trigonal Pt3CuAl2 (space group P3m1, No. 156), +1.2% isotropic strain within the (0001) plane; PBEsol (remark: without LO-TO splitting); highest phonon wavenumber at q = 0 (without LO–TO splitting) 392 cm^-1
tetragonal CdHg3Te4 (space group I-42m, No. 121), at the lattice parameters of MgHg3Te4; r2SCAN; mean nearest-neighbour distance 2.833 Å; ⟨d_NN⟩ (Cd site, 4-fold coordination) 2.830 Å
tetragonal Cs2MgTiTe4 (space group I-42m, No. 121); DD-r²SCANH; computed direct gap E_g,dir 2.777 eV
tetragonal RbSrH2F (space group P4/mmm, No. 123); r²SCAN+D3(BJ); volume 21.2 Å3/atom
tetragonal CdSn4SeTe4 (space group I4mm, No. 107); PET-OMAD-S (machine-learned potential); ΔE_f -0.31 eV per atom
TiV3O6 (space group R3); MACE-MPA-0 (machine-learned potential); single-crystal elastic constant C44 69.79 GPa; Poisson's ratio ν_H in the Hill approximation 0.344; speed of sound (longitudinal, polycrystalline) 7.829 km s⁻¹; shear sound speed (polycrystalline) 3.816 km s⁻¹; elastic Debye temperature θ_D 578.0 K
ScMo5 (space group C2/m), -0.75% biaxial strain in the (001) plane; r2SCAN; d_max from Mo to its first coordination shell 3.316 Å; (001) out-of-plane strain 0.581 %
trigonal Cd2OSe (space group P3m1, No. 156), at a pressure of 1 GPa; LDA (remark: without LO-TO splitting); highest phonon wavenumber at q = 0 (without LO–TO splitting) 421 cm^-1